When BeZnTe2 (beryllium zinc telluride) [Pmc21] is calculated with PET-OMat-S+D3(BJ) (machine-learned potential), the heat of formation is -0.34 eV atom⁻¹.
We ran PBEsol on Y3AgZn3Si2 (yttrium silver zinc silicide) [P-62m] and found that its heat of formation is -0.63 eV atom⁻¹.
When Ta2Ti2CN [P3m1] is calculated with r2SCAN+SOC, the heat of formation is -1.00 eV atom⁻¹.
When TaMoInC [P-6m2] is calculated with PET-MAD-S 1.6 (machine-learned potential), the heat of formation is -0.28 eV atom⁻¹.
When ReMo2Se2Te4 [P-6m2] is calculated with optB88-vdW (remark: doubtful: it includes the strain energy of another functional's geometry), the heat of formation is -0.13 eV atom⁻¹.
We ran PET-OMAD-S (machine-learned potential) on La2Ge2Se [R-3m] and found that its heat of formation is -1.24 eV atom⁻¹.
We ran HSE06 on Hg2SnGeAsP3 [P1] and found that its heat of formation is -0.02 eV atom⁻¹.
We ran HSE06 on Hg4S2SeTe [I-42m] and found that its heat of formation is -0.23 eV atom⁻¹.
When Sr2IrRuFe2Sn4 [C222] is calculated with PET-OMat-S (machine-learned potential), the heat of formation is -0.17 eV atom⁻¹.
We ran MACE-MPA-0 (machine-learned potential) on Ti2CuAs4 (titanium copper arsenide) [P-4m2] and found that its heat of formation is -0.49 eV atom⁻¹.
When MoWTi2Si2Ge6 [C2] is calculated with PET-OMAD-S (machine-learned potential), the heat of formation is -0.36 eV atom⁻¹.
We ran SCAN+rVV10 on intermetallic TiAg3 [P63/mmc] and found that its heat of formation is 0.10 eV atom⁻¹.
When BeAgAuGeS4 [I-4] is calculated with PBEsol, the heat of formation is -0.34 eV atom⁻¹.
We ran MACE-MPA-0 (machine-learned potential) on intermetallic Ti4NbCo [P4/mmm] (remark: doubtful: it relaxed to a cell whose proportions differ from the given one's by over 8%) and found that its heat of formation is -0.10 eV atom⁻¹.
When CsGaGeSeS3 [P1] is calculated with PET-OMat-S+D3(BJ) (machine-learned potential), the heat of formation is -0.73 eV atom⁻¹.
We ran mBEEF on ScInS2 [P63/mmc] (remark: doubtful: it includes the strain energy of another functional's geometry) and found that its heat of formation is -1.42 eV atom⁻¹.